Task: estimate the r²SCAN result for Mn at the Σ9 (114)[1-10] symmetric tilt grain boundary in fcc Cu (substituting for Cu 3.2 Å from the boundary plane, one solute atom per 1.08 nm²) (remark: this method missed its lab check).
Answer: solute segregation energy, referenced to a substitutional site in bulk Cu (negative values favour segregation) 0.04 eV